Simulation summary

| compound | symmetry | case | functional | remark | result |
|---|---|---|---|---|---|
| CrB-type CaSi | Cmcm | (100) surface, 13.5 Å film | PBE | - | DOS within ~0.2 eV of EF 0.513 states/eV per atom |
| TaN | - | film with its surfaces parallel to the (10-10) planes, thickness ≈ 8 Å, W substituted for the outermost Ta | PBEsol | - | DOS within ~0.2 eV of EF 0.753 states/eV per atom |
| D022 VPt3 | - | (100)-oriented surface, 3.8 Å thick film | PBE | - | DOS within ~0.2 eV of EF 1.181 states/eV per atom; degree of spin polarisation around EF 31.11 %; maximum spin magnetic moment on a single atom 0.874 Bohr magnetons |
| C49 HfSi2 | Cmcm, #63 | (001)-oriented surface, 9.1 Å thick film | r²SCAN | - | DOS within ~0.2 eV of EF 0.322 states/eV per atom |
| MgIn5 | - | film with its surfaces parallel to the (10-10) planes, approximately 10 Å in thickness, {11-20}-oriented in the parent hexagonal frame, cadmium in place of the outermost indium | LDA | doubtful | DOS within ~0.2 eV of EF 0.462 states/eV per atom |
| MnFeB2 | Pmn21 | (100) surface, 4.4 Å film | PBEsol | - | DOS within ~0.2 eV of EF 0.629 states/eV per atom; degree of spin polarisation around EF -54.94 %; maximum spin magnetic moment on a single atom 2.300 Bohr magnetons |
| PdNiSi2 | Pmc2_1, #26 | (110)-oriented surface, 8.8 Å thick film | PBEsol | - | DOS within ~0.2 eV of EF 0.382 states/eV per atom |
| AgPAsI | Pmm2 | (110) surface, 11.0 Å film | PBE+D3(BJ) | doubtful: the cells may differ in a second way, such as a distortion that only some of them made, so their differences needn't come from the stated change | DOS within ~0.2 eV of EF 0.185 states/eV per atom |
| MgPt2Al | - | (001) film, about 10 Å thick (on the ordered crystal's own axes) | optB88-vdW | doubtful | DOS within ~0.2 eV of EF 0.396 states/eV per atom |
| BiVS2Se2 | Pm, #6 | - | PBE+D3(BJ) | doubtful | DOS within ~0.2 eV of EF 0.217 states/eV per atom |
| Au | Fm-3m, #225 | (001)-oriented surface, 6.2 Å thick film | r²SCAN | - | DOS within ~0.2 eV of EF 0.283 states/eV per atom |
| GaBi | - | film with its surfaces parallel to the (110) planes, thickness ≈ 11 Å, P substituted for the outermost Bi | PBEsol | doubtful | DOS within ~0.2 eV of EF 0.144 states/eV per atom |
| beta′-CuZn | - | (110)-oriented surface, 10.3 Å thick film | PBEsol | - | DOS within ~0.2 eV of EF 0.303 states/eV per atom |
| LaPtGe | I4_1md, #109 | (110)-oriented surface, 6.1 Å thick film | r²SCAN+rVV10 | - | DOS within ~0.2 eV of EF 0.640 states/eV per atom |
| Cu5Zn2 | C2/m, #12 | (001)-oriented surface, 17.5 Å thick film | PBEsol | - | DOS within ~0.2 eV of EF 0.339 states/eV per atom |
| R8 Ge | R-3, #148 | (11-20)-oriented surface, d_slab = 16.0 Å, hydrogen termination | PBEsol | doubtful | DOS within ~0.2 eV of EF 0.031 states/eV per atom |
| Ca2N | R-3m, #166 | - | r²SCAN | - | DOS within ~0.2 eV of EF 0.268 states/eV per atom; average band velocity magnitude at EF 5.123 10⁵ m/s |
| Mn3Sn | - | (0001) film, about 8 Å thick | vdW-DF-C09 | - | DOS within ~0.2 eV of EF 1.234 states/eV per atom; degree of spin polarisation around EF 1.69 %; maximum spin magnetic moment on a single atom 2.766 Bohr magnetons |
| TaNbN | P4/nmm | - | PBE | - | DOS within ~0.2 eV of EF 0.570 states/eV per atom |
| awaruite (Ni3Fe) | - | (111)-oriented surface, 8.2 Å thick film | revPBE | - | DOS within ~0.2 eV of EF 0.844 states/eV per atom; degree of spin polarisation around EF -68.97 %; maximum spin magnetic moment on a single atom 2.975 Bohr magnetons |
| CaAu2Cd | Fm-3m, #225 | - | PBEsol | - | DOS within ~0.2 eV of EF 0.378 states/eV per atom; average band velocity magnitude at EF 9.422 10⁵ m/s |
| VSnSe4 | P2/m, #10 | ultrathin sheet, N = 2 layers | LDA | - | DOS within ~0.2 eV of EF 0.494 states/eV per atom; degree of spin polarisation around EF 45.96 %; maximum spin magnetic moment on a single atom 1.084 Bohr magnetons |
| D03-ordered Fe3Co | - | (110)-oriented surface, 4.0 Å thick film | PBE | - | DOS within ~0.2 eV of EF 0.821 states/eV per atom; maximum spin magnetic moment on a single atom 2.733 Bohr magnetons |
| alpha-Ti | P63/mmc | (11-20) surface, 7.3 Å film | PBEsol | doubtful | DOS within ~0.2 eV of EF 1.139 states/eV per atom |